{"compound": "Li2AuCu3", "space_group": "P4/mmm", "method": "PBEsol", "formation energy [eV/atom]": 0.00}
{"compound": "Ba2Cu2CoO2S2", "space_group": "I4/mmm", "system": "12 GPa", "method": "PBEsol", "net magnetization [Bohr magnetons per atom]": 0.19}
{"compound": "Ta2VMnCo2", "space_group": "C2/m", "method": "optB88-vdW", "net magnetization [Bohr magnetons per atom]": 0.20}
{"compound": "VCuPd2", "space_group": "I-4m2", "method": "MACE-MPA-0 (machine-learned potential)", "atomic volume [Å^3/atom]": 14.0}
{"compound": "ordered W0.5Mo0.5C", "space_group": "Pmm2", "method": "r2SCAN-L", "average DOS within approximately ±0.2 eV of the Fermi level [states/eV per atom]": 0.185, "average electron speed at the Fermi level [10⁵ m/s]": 4.798}
{"compound": "In2SbSe", "space_group": "P4/mmm", "system": "keeping the In2SbTe lattice", "method": "MS2", "average DOS within approximately ±0.2 eV of the Fermi level [states/eV per atom]": 0.381, "average electron speed at the Fermi level [10⁵ m/s]": 8.828}
{"compound": "Li6S2Se", "space_group": "I4/mmm", "system": "ε_biax = +0.75% in the (001) plane", "method": "HSE06", "calculated smallest direct gap [eV]": 4.402}
{"compound": "CsRbAgSb", "space_group": "Ama2", "system": "(001) in-plane biaxial strain of +3%, no out-of-plane cell relaxation", "method": "MN12-SX", "calculated E_gap [eV]": 1.11}